{"formula": "bare Co(0001) slab", "case": "surface Co atom (bonded to 9 Co, and to C and O of the adsorbate; level with the adsorbate-free surface's top heavy atom; one of 3 alike) beside the adsorbed product of the step CCTBA → CO* + C11H10Co2O5* (CCTBA dissociates at its Co-C bond), coverage 1.19 per nm²", "xc": "r²SCAN+rVV10", "remark": "the product may have lower forms", "Co-Co bond length (min) [angstrom]": 2.39, "longest Co–Co bond [angstrom]": 2.54, "cobalt–carbon bond distance to the adsorbate [angstrom]": 2.15, "cobalt–oxygen bond distance to the adsorbate [angstrom]": 2.20}